Simulation summary

compound	space group	case	method	surface energy σ [J/m²]
PbTa2O6	Pnma	(201) surface	r2SCAN	0.81
Hf3MgN4	P63/mmc	(10-11) surface plane	r2SCAN	2.13